First-principles data

conversion of surface-bound cyclo[C(O)CCH2CHCHCCHCH] to cyclo[C(O)CCHCHCHCCHCH] by O adatoms, with OH* as co-product, on Rh(100) | rev-vdW-DF2 (remark: not checked against measurements) | reaction energy (each species adsorbed separately): -0.08 eV
the reaction CHNC(CH3)NCH* → CHNC(CH3)NC* + H* on Al/Ru-terminated RuAl(110) | r2SCAN+rVV10//rev-vdW-DF2 (remark: not checked against measurements; the slab's lower magnetic state isn't used) | reaction energy (each species adsorbed separately): -0.69 eV